Simulation summary

Compound  Symmetry  Theory  Remark  Pockels coefficient (r53) [pm/V]  Pockels coefficient (r31) [pm/V]  Pockels coefficient (r21) [pm/V]  Pockels coefficient (r62) [pm/V]  Pockels coefficient (r42) [pm/V]  Pockels coefficient (r11) [pm/V]
KBPO4F  Cc, no. 9  DFT-r2SCAN  signs depend on the cell's orientation  0.74  0.67  -0.42  -0.41  0.40  -0.31